Simulation summary

With PET-OMat-S+D3(BJ) (machine-learned potential), we obtain for SrCuBiSe3 [P21/m] an E_form of -0.86 eV atom⁻¹.
Calculations on Sb6Se4S2Te3 [P-1, #2] with PET-OMat-S+D3(BJ) (machine-learned potential) (remark: doubtful: it relaxed to a cell whose proportions differ from the given one's by over 8%) yield an E_form of -0.20 eV atom⁻¹.